{"compound": "amorphous WO3 slab with a surface OH density of 4.1 per nm², modeling the native oxide on tungsten", "system": "reaction O-H* + MoOF4 → O-MoOF3* + HF, cell footprint 1.46 nm², gas pressure set to 10 Pa", "method": "transition-state theory on rev-vdW-DF2//r2SCAN+rVV10", "remark": "this method missed its lab check on sticking probabilities; an unconfirmed saddle; an upper limit; one patch of a glass that a learned potential made; with estimated vibrations", "lg(r_net / s⁻¹) per site, competing pathways excluded, T = 150 °C": 3.1, "lg(r_net / s⁻¹) per site, competing pathways excluded, T = 250 °C": 2.9, "lg(r_net / s⁻¹) per site, competing pathways excluded, T = 350 °C": 2.7, "lg(r_net / s⁻¹) per site, competing pathways excluded, T = 450 °C": 2.5}